Computed values

crystal; space group; functional; result
danburite (CaSi2B2O8); -; HSE06; calculated energy gap 7.68 eV
GaCuPd2; Fm-3m; r2SCAN; "ratio of absorption cross-section to particle volume for a small sphere suspended in water at wavelengths of 400 to 700 nm 28 μm²/μm³; ratio of absorption cross-section to particle volume for a small sphere suspended in water at wavelengths of 700 to 1350 nm 5.5 μm²/μm³"
Au4AgMg2Ca; R-3m; r2SCAN; bulk modulus B 56 GPa
Ca2PaIr2; C2/c; r2SCAN; "ratio of absorption cross-section to particle volume for a small sphere suspended in water at wavelengths of 400 to 700 nm 13 μm²/μm³; ratio of absorption cross-section to particle volume for a small sphere suspended in water at wavelengths of 700 to 1350 nm 5.1 μm²/μm³"
Rb2AmP4O12; I-4; r2SCAN; μ_0M_s 0.27 T
Mg3Ni2In4; C2/m; r2SCAN; "C11 50.5 GPa; C12 51.9 GPa; C13 47.5 GPa; C22 101 GPa; C23 48.4 GPa; C33 92.5 GPa"
NaGeTeO5; C2/c; r2SCAN; "ratio of absorption cross-section to particle volume for a small sphere suspended in water at wavelengths of 400 to 700 nm 0.63 μm²/μm³; ratio of absorption cross-section to particle volume for a small sphere suspended in water at wavelengths of 700 to 1350 nm 14 μm²/μm³"
Zn2Mg2Y3; C2/m; r2SCAN; "ratio of absorption cross-section to particle volume for a small sphere suspended in water at wavelengths of 400 to 700 nm 19 μm²/μm³; ratio of absorption cross-section to particle volume for a small sphere suspended in water at wavelengths of 700 to 1350 nm 6.8 μm²/μm³"